Simulation summary

Q: What does rev-vdW-DF2 give for Si3H8 adsorbed on Co/Si-terminated CoSi(100) precovered with 2.6 acac per nm² (1.56 nm² cell, acac: acetylacetonate) (remark: this method missed its lab check on clean surfaces; an adsorbate has partly split; it may split as it lands; an adsorbed state may be short-lived; the clean surface's cell may differ in width)?
A: The change in adsorption energy from the clean surface (positive if weaker) is 2.01 eV.